At the PET-OMat-S (machine-learned potential) level, TiCoGe (Pnma) shows a lowest optical phonon at the zone centre (negative if imaginary) of 90.29 cm⁻¹.

At the optB88-vdW level, SrZnO2 (P4/mmm) shows a lowest optical phonon at the zone centre (negative if imaginary) of -166.6 cm⁻¹.

At the MACE-MPA-0 (machine-learned potential) level, NaLiGe2Cl6 (R3) shows a lowest optical phonon at the zone centre (negative if imaginary) of 30.28 cm⁻¹.

At the PET-OMat-S (machine-learned potential) level, Li3AuZn (C2/c) shows a lowest optical phonon at the zone centre (negative if imaginary) of 42.95 cm⁻¹.

At the PET-MAD-S 1.6 (machine-learned potential) level, Hf2Ti2NbN5 (R-3m) shows a lowest optical phonon at the zone centre (negative if imaginary) of 78.92 cm⁻¹.

At the PET-OMat-S (machine-learned potential) level, CrMo2SiN2 (P4mm) shows a lowest optical phonon at the zone centre (negative if imaginary) of -46.54 cm⁻¹.

At the PBEsol level, Rb2TeCl4Br2 (I4/mmm) shows a lowest optical phonon at the zone centre (negative if imaginary) of -30.53 cm⁻¹, a mean electronic relative permittivity of 3.683, a long-wavelength refractive index (mean over directions) of 1.919 and a birefringence (extraordinary less ordinary index) of 0.117.

According to PET-MAD-S 1.6 (machine-learned potential), Be3Zn2CdSe3Te3 (Cm) has a lowest optical phonon at the zone centre (negative if imaginary) of 57.50 cm⁻¹.

According to BEEF-vdW, Li2GeI4 (I4/mmm) has a lowest optical phonon at the zone centre (negative if imaginary) of -183.8 cm⁻¹.

According to PET-OMat-S (machine-learned potential), Hf3Nb2O10 (R-3m) has a lowest optical phonon at the zone centre (negative if imaginary) of 72.61 cm⁻¹.

According to MACE-MPA-0 (machine-learned potential), Ca5Li2 (C2/c) (remark: doubtful) has a lowest optical phonon at the zone centre (negative if imaginary) of 53.53 cm⁻¹.

At the PBEsol level, MgAl2GeN4 (I-42m) shows a lowest optical phonon at the zone centre (negative if imaginary) of 279.1 cm⁻¹, a mean electronic relative permittivity of 4.864, a long-wavelength refractive index (mean over directions) of 2.205 and a birefringence (extraordinary less ordinary index) of 0.051.

At the PET-OMat-S (machine-learned potential) level, VAl12 (Im-3) shows a lowest optical phonon at the zone centre (negative if imaginary) of 146.0 cm⁻¹.

According to PBEsol, HfNb3N2 (P4mm) has a lowest optical phonon at the zone centre (negative if imaginary) of 112.9 cm⁻¹.

According to PBEsol, Mn5Fe3 (Cmmm) (remark: doubtful) has a lowest optical phonon at the zone centre (negative if imaginary) of 169.9 cm⁻¹.

At the MACE-MPA-0 (machine-learned potential) level, Mg2Hg3SSe4 (R3m) shows a lowest optical phonon at the zone centre (negative if imaginary) of 17.44 cm⁻¹.

According to PBEsol, InB6As7 (R3) has a lowest optical phonon at the zone centre (negative if imaginary) of 108.7 cm⁻¹, a mean electronic relative permittivity of 11.53, a long-wavelength refractive index (mean over directions) of 3.395 and a birefringence (extraordinary less ordinary index) of 0.007.

According to PET-OMAD-S (machine-learned potential), MgCdGe (F-43m) has a lowest optical phonon at the zone centre (negative if imaginary) of 134.0 cm⁻¹.

At the PET-MAD-S 1.6 (machine-learned potential) level, Sn6SSeTe4 (Cm) shows a lowest optical phonon at the zone centre (negative if imaginary) of 35.06 cm⁻¹.

At the PBEsol level, Ti3Cu (Pm-3m) shows a lowest optical phonon at the zone centre (negative if imaginary) of 149.9 cm⁻¹.

At the PET-OMat-S (machine-learned potential) level, SrPd2B2 (Fddd) shows a lowest optical phonon at the zone centre (negative if imaginary) of 64.72 cm⁻¹.

At the PBEsol level, Nb4Cu3 (P6/mmm) shows a lowest optical phonon at the zone centre (negative if imaginary) of 107.7 cm⁻¹.

According to r2SCAN, Na2BiSbO4 (C2) has a lowest optical phonon at the zone centre (negative if imaginary) of 67.56 cm⁻¹, a mean electronic relative permittivity of 4.439 and a long-wavelength refractive index (mean over directions) of 2.107.

According to vdW-DF2, ZnBr3 (C2) (remark: doubtful: it relaxed to a cell whose proportions differ from the given one's by over 8%) has a lowest optical phonon at the zone centre (negative if imaginary) of 42.66 cm⁻¹.